{"formula": "melt-quenched amorphous Al2O3–MgO–HfO2–Y2O3 (28.8 mol% Al2O3, 32.9 mol% MgO, 30.1 mol% HfO2, 8.2 mol% Y2O3)", "xc": "r2SCAN+rVV10", "remark": "a learned potential made the glass", "volumetric mass density [g cm⁻³]": 5.21}
{"formula": "amorphous Hf70Al30 oxynitride with 32% N", "xc": "r2SCAN+rVV10", "remark": "a learned potential made the glass", "volumetric mass density [g cm⁻³]": 8.34}
{"formula": "melt-quenched amorphous La2O3–Ta2O5–BaO (53.8 mol% La2O3, 34.9 mol% Ta2O5, 11.3 mol% BaO)", "xc": "r2SCAN+rVV10", "remark": "a learned potential made the glass", "mass per unit volume [g cm⁻³]": 7.044, "E-modulus [GPa]": 81.662, "average cation coordination": 6.714, "average bond distance [Å]": 2.354, "formation energy E_f [eV per atom]": -3.508}
{"formula": "melt-quenched amorphous HfO2–Al2O3–La2O3 (80.2 mol% HfO2, 10.8 mol% Al2O3, 9 mol% La2O3)", "xc": "r2SCAN+rVV10", "remark": "a learned potential made the glass", "volumetric mass density [g cm⁻³]": 8.00}